Computed values

When an O atom (bonded to 1 Ga and 3 Zn; 3.30 Å from the defect) at an O vacancy (charge +2; the missing O was bonded to 3 Zn; nearest metals Zn at 1.8 Å, Zn at 1.9 Å, Ga at 3.0 Å, Ga at 3.1 Å and Ga at 3.2 Å) in amorphous gallium-zinc oxide (1:2 Ga:Zn) is calculated with r²SCAN (remark: such values missed their lab check; a learned potential made the glass; includes a lasting rearrangement of the glass), the electric quadrupole coupling constant C_Q of the O-17 nucleus is -1.92 MHz and the quadrupolar asymmetry parameter ηQ is 0.50.
We ran r²SCAN on an O atom (bonded to 2 In and 2 Ga; 2.49 Å from the defect) at an O vacancy (charge 0; the missing O was bonded to 4 Ga; nearest metals Ga at 1.5 Å, Ga at 2.0 Å, Ga at 2.3 Å, Ga at 2.4 Å and Ga at 3.3 Å) in amorphous indium-gallium oxide (1:5 In:Ga) (remark: such values missed their lab check; a learned potential made the glass) and found that its electric quadrupole coupling constant C_Q of the O-17 nucleus is -3.28 MHz and its quadrupolar asymmetry parameter ηQ is 0.84.
When a C atom (bonded to O and 3 C; one of 4 alike) of intact adsorbed Hf(OtBu)4 on Ru(0001), with a quarter layer of O in hcp hollows (2×2) (coverage 0.57 per nm²) is calculated with r²SCAN on r²SCAN+rVV10 geometries (remark: a bond of the surface opens), the initial-state Bader charge of C (no core hole) is 0.58 e, the Bader atomic charge q(C) in the core-hole final state, hole charge counted is -0.49 e, the ΔN_Bader of the adsorbate (core-hole state minus ground state, overestimates charge transfer) is 0.38 and the range of initial-state C 1s core-level shifts among like atoms (max − min) is 0.22 eV.
When gaseous MoCl5(py) (name: pentachloro(pyridine)molybdenum) is calculated with PBE0-D3(BJ)//ωB97X-D3(BJ) (remark: not checked against measurements), the VIE is 8.51 eV, the IE_ad is 8.39 eV, the electron affinity at the fixed neutral geometry is 3.42 eV, the adiabatic electron affinity is 3.71 eV and the anion VDE is 3.86 eV.
We ran r²SCAN on the H-decorated V_O near the interface between the (100) face of orthorhombic Hf0.5Zr0.5O2 and amorphous SiO2 (located 0.7 Å inside the orthorhombic Hf0.5Zr0.5O2 layer from interface 1) (remark: one site in one model; the defect moves or rebonds away from this site; the passivant doesn't stay bonded at the defect; includes a wider rearrangement of the stack; its depth differs with its charge; not checked against measurements) and found that its passivation reaction energy (negative if exothermic) exchanging atoms with H2 molecules, Fermi level at mid-gap of orthorhombic Hf0.5Zr0.5O2 is -0.31 eV.
When F bound to a monovacancy in Au in Fm-3m, No. 225 (equilibrium vacancies, 1 bar HF + 1 bar H2, compound formation excluded) is calculated with r²SCAN+rVV10 on rescaled r²SCAN geometries (remark: not checked against measurements; it has a very soft mode at the vacancy, so its vibrations are rough), the base-10 logarithm of the solid solubility of fluorine at 100 °C in atoms per matrix atom is -24.6, the base-10 logarithm of the solid solubility of fluorine at 400 °C in atoms per matrix atom is -14.8 and the base-10 logarithm of the solid solubility of fluorine at 800 °C in atoms per matrix atom is -10.1.
We ran r²SCAN+rVV10 on the band of the skeletal bend at Hf bonded to Ge and three N (mixed with the skeletal bend at N bonded to two C and Hf; torsion of CH3 bonded to N; one mode per cell) at the reacting site after the step Ge-H* + Hf(NMe2)4 → Ge-Hf(NMe2)3* + HNMe2 on Ge(111) slab with a single H atom adsorbed on every top-layer atom (computational cell 1.2 nm² in area) (remark: the product may have lower forms) and found that its harm. freq. is 320 cm^-1 and its harmonic frequency ω of the deuterated analog (D for H) is 294 cm^-1.
When HF2⁻-induced splitting of YCl2(H2O)-OY(OH)2(H2O) (Y2O3 model cluster) at its Y–O bond under aqueous conditions (3 additional explicit water molecules, 1 M etchant, alternative to the lowest pathway found, incoming group binds to the metal first) is calculated with r²SCAN-D4/SMD//B3LYP-D4 (remark: this method missed its lab check; the metal has fewer neighbors than in many solids, so may react far more easily than its film; the metal may hold too few waters; ωB97M-V's barriers on metals are below measured ones; forms with a further bridge, which can be much lower, were left out), the ΔG‡ at 25 °C (maximum rise in G from the reactants or any prior minimum) is 51.3 kJ mol⁻¹.
We ran r²SCAN+rVV10 on the reaction Si-O + HBr → Si-Br + H-O of one molecule with one Si-O bond in methylated silica glass (SiCOH) with three Si atoms per methyl group (simulation cell Si30C10O55H30) (attack on Si bonded to 4 O, cleaving one typical 1.62 Å bond to O that bridges 2 Si at 137°) (remark: the glass is a bond-switching model; rough, as the saddle's unstable mode wasn't resolved; the attacked bond doesn't fully break) and found that its ZPE correction to the TS energy (relative to the gas-phase molecule and the empty glass) is 0.13 eV.
We ran HSE06 ΔSCF on r²SCAN+rVV10 geometries on an N atom (bonded to 2 C and Ta; one of 3 alike) of intact adsorbed Ta(NMe2)5 on clean (-111) face of ZrO2 in the monoclinic phase (surface concentration Γ = 0.75 nm⁻²) (remark: not checked against measurements; partly dissociated, with a bond stretched by over 18%) and found that its nitrogen 1s core-level binding-energy shift relative to N bonded to 2 C and Ta in gaseous Ta[N(CH3)2]5, mean of 5 atoms of this kind is 0.21 eV.
When the tin–copper complex (Sn(Hf)–Cu(i)) in m-HfO2 (lowest-energy configuration for each charge state) is calculated with r²SCAN (remark: not checked against measurements), the P_min (q = +1, EF at VBM), lowest principal value of the elastic dipole tensor Pij (P > 0 for expansion) is 4.4 eV, the median eigenvalue of Pij for q = +1 and EF = Ev (positive = lattice expansion) is 9.9 eV and the largest principal value of the elastic dipole tensor in charge state +1 with the Fermi level at the VBM (positive for lattice expansion) is 12.9 eV.
When palladium on the gallium site (PdGa) in hexagonal GaN (neutral defect with 3 unpaired electrons, concentration 1 × 10²⁰ cm⁻³) is calculated with PBEsol (partly with r²SCAN force constants) + T-matrix and Boltzmann transport (remark: the same calculation in r2SCAN missed its lab check; leaves out scattering by the defect's spin or reorientation), the lattice thermal conductivity perpendicular to the c axis at 300 K is 116 W/(m·K) and the lattice thermal conductivity along the c axis at 300 K is 115 W/(m·K).
When diffusion of the interstitial O along the coincidence interface of C54 TiSi2(001) with N-terminated wurtzite AlN(000-1) (supercell of 4:9 surface unit cells, 0.1° in-plane rotation, 2.5% and 1.9% strain applied to AlN, indexed with a < b < c) is calculated with RPBE (remark: the same calculation in r2SCAN missed its lab check; an idealized interface), the defect formation energy at the boundary minus that of the same defect in bulk TiSi2 is -2.67 eV.
We ran ωB97M-V/SMD//B3LYP-D4 with 12 explicit outer waters on aqueous [Co(C4H5NO4)(H2O)3] (octahedral, quartet, ligand bound by 1 amine N and 2 carboxyl O; ligand, in any protonation state: L-aspartate) and found that its Σq_IAO(outer H2O) is 0.05 e.
We ran GGA-PBEsol on perovskite-type BaTiO3 containing 4 K on Ba sites and 4 Nb on Ti sites per 8 formula units (a single unstressed quasi-random cell) (remark: not checked against measurements) and found that its relative energy ΔE referenced to 0.5 perovskite BaTiO3 and 0.5 perovskite KNbO3 is 46.9 meV per formula unit.
When the band of the antisymmetric Si-O stretch of O bonded to two Si (one mode per cell) at the reacting site before the step O-H* + O-SiH3* → (O)2SiH2* + H2 (earlier: SiH3(NiPr2) binds at O-H and loses NiPr2 as HNiPr2) on amorphous SiO2 with 4.1 OH per nm² (1.5 nm² cell) is calculated with r²SCAN+rVV10 (remark: one small patch, and a learned potential made the glass), the mean internuclear distance r of the bonds taking part in the stretch is 1.637 angstrom, the longitudinal interatomic force constant (Cartesian IFC) of the bond is 24.1 eV/Å² and the assigned motion's contribution to the vibrational band is 62 %.
We ran DD-r²SCAN on the zinc–zirconium complex (ZnAl–ZrAl) in wurtzite AlN in P63mc, No. 186 (lowest-energy configuration for each charge state) (remark: not checked against measurements) and found that its P_min (q = -1, EF at VBM), lowest principal value of the elastic dipole tensor Pij (P > 0 for expansion) is 5.4 eV, its median eigenvalue of Pij for q = -1 and EF = Ev (positive = lattice expansion) is 25.4 eV and its largest principal value of the elastic dipole tensor in charge state -1 with the Fermi level at the VBM (positive for lattice expansion) is 27.3 eV.
We ran GGA-PBEsol on the band of the rock of CH3 bonded to N (the 2nd highest in wavenumber of 3 such; one mode per cell) at the reacting site before the step SiMe3* → SiMe2* + Me* (earlier: SiMe3(NMe2) dissociates at its bond to NMe2) on bare Ir(111) surface (computational cell 1.0 nm² in area) (remark: such values missed their lab check in r2SCAN+rVV10) and found that its harm. freq. is 1073 cm^-1.
When the step BH3* → BH2* + H* on hfac-precovered Rh(111) (1.3 hfac/nm²) (1.57 nm² cell, hfac: hexafluoroacetylacetonate) is calculated with harmonic transition-state theory on RPBE//rev-vdW-DF2, the lg(k_fwd/s⁻¹) at 200 °C is 13.0, the lg(k_fwd/s⁻¹) at 300 °C is 13.1, the lg(k_fwd/s⁻¹) at 400 °C is 13.1 and the 300 °C reverse rate constant per site at unit coverages, log10(k/s⁻¹) is 11.4.
When rhenium on the magnesium site (ReMg) in MgO in Fm-3m, No. 225 (net charge -1 e) is calculated with GGA-PBEsol, the direction-independent on-site spring constant k of rhenium is 23.9 eV/Å².
When the dissociation of adsorbed SiI3 into adsorbed SiI2 and I on Co/Si-terminated CoSi(100) with 7.7 preadsorbed O atoms per nm² (slab area 1.17 × 10⁻¹⁴ cm² per cell) is calculated with optB88-vdW//rev-vdW-DF2 (remark: the same calculation in rev-vdW-DF2 missed its lab check on clean surfaces' barriers; the surface itself rearranges; the layer rearranges into a lower form than its reference; the layer has a lower arrangement that the search missed; the saddle has no imaginary mode on a rigid slab; counts from the reactant's rearranged layer), the ETS − EIS, with the adsorbed reactant as initial state is 0.44 eV.
We ran r²SCAN on HSE06 geometries on the germanium–nitrogen complex (GeAl–NO) in α-Al2O3 (charge +1, spin 1/2, about C1 symmetry, nucleus: Al with 5 O at 1.82 to 1.98 Å and 1 N at 2.05 Å, 2.05 Å from the atom with the most spin) (remark: the isotropic part lacks core polarization) and found that its ²⁷Al isotropic hyperfine coupling constant is -5.38 MHz and its ²⁷Al dipolar hyperfine coupling b (A∥ = a_iso + 2b) is 2.39 MHz.
When the formation of Al(CH3)2* and H* from AlH(CH3)2* on the Al/Co-terminated CoAl(110) slab with CH3 preadsorbed at a surface density of 6.6 nm⁻² (slab area 0.91 × 10⁻¹⁴ cm² per cell) is calculated with rev-vdW-DF2 (remark: this method missed its lab check on clean surfaces' barriers; the layer rearranges into a higher form than its reference, and a lower one may exist; an adsorbed state may be short-lived), the ETS − E(separately adsorbed products) is 0.11 eV.
We ran RPBE//rev-vdW-DF2 on atomic H adsorbed on Al-terminated RuAl(100) precovered with 1.9 chd per nm² (1.61 nm² cell, chd: 1,3-cyclohexadiene) (remark: the same calculation in rev-vdW-DF2 missed its lab check on clean surfaces; the program warned about an electronic state) and found that its energy of formation from H2(g) is -0.05 eV.